DFT results

Within PBEsol, the (021) surface of scandium monoxide (space group Pmmn) is found to have a work function Φ of 3.43 eV. Within r²SCAN, the (01-12) surface of MoCr7 (space group R-3m) (non-spin-polarized) is found to have a work function Φ of 4.80 eV. Within r²SCAN, the (001) surface of YAlSi (space group Cmcm) is found to have a work function Φ of 3.99 eV. Within r²SCAN, the (110) surface of YHgCd2 (space group Cmcm) is found to have a work function Φ of 4.10 eV. Within r²SCAN, the (10-14) surface of ThHfN2 (space group R-3m) is found to have a work function Φ of 1.98 eV. The (112) surface of YRu2SiC (space group Cmcm) was studied in r²SCAN, where its work function Φ equals 4.12 eV. Within r²SCAN, the (001) surface of TiAg3 (space group Pmmn) is found to have a work function Φ of 4.04 eV. The (331) surface of C15 Laves phase BaPd2 was studied in r²SCAN, where its work function Φ equals 2.65 eV. The (001) surface of TaRhSi (space group Pnma) was studied in r2SCAN+rVV10, where its work function Φ equals 4.43 eV. The (101) surface of PbThN (space group P4/nmm) was studied in r²SCAN, where its work function Φ equals 3.36 eV. Within r2SCAN+rVV10, the (010) surface of YScAl (space group Cmcm) is found to have a work function Φ of 3.54 eV. Within r²SCAN, the (100) surface of Sc3Pt4Al7 (space group C2/m) is found to have a work function Φ of 3.83 eV. The (210) surface of Co2FeAl (space group Fm-3m) was studied in r²SCAN, where its work function Φ equals 4.31 eV. The (331) surface of ScHfRh2 (space group Fm-3m) was studied in r²SCAN, where its work function Φ equals 3.72 eV. The (001) surface of MgAg6Al3 (space group P2_1/m) was studied in r²SCAN, where its work function Φ equals 4.27 eV. Within r²SCAN, the (100) surface of KPt4Si4 (space group I422) is found to have a work function Φ of 3.18 eV. Within r²SCAN, the (10-13) surface of hexagonal iron germanide (space group P6/mmm) is found to have a work function Φ of 4.67 eV. Within r²SCAN, the (110) surface of delta′-LiAl3 (space group Pm-3m) is found to have a work function Φ of 3.96 eV. The (102) surface of UCoAs2 (space group P4/nmm) was studied in r²SCAN, where its work function Φ equals 3.86 eV. Within r²SCAN, the (132) surface of Nb3GaN (space group Cmcm) is found to have a work function Φ of 3.93 eV. Within PBEsol, the (110) surface of ordered ScGa0.5Al0.5 (space group Fm-3m) is found to have a work function Φ of 3.77 eV. Within r²SCAN, the (011) surface of BaPd2SnSb (space group P21/m) is found to have a work function Φ of 2.62 eV. The (201) surface of Ac2Ir (space group Pnma) was studied in r²SCAN, where its work function Φ equals 2.57 eV. Within r²SCAN, the (101) surface of Sc2PdGa8 (space group P4/mmm) is found to have a work function Φ of 4.11 eV.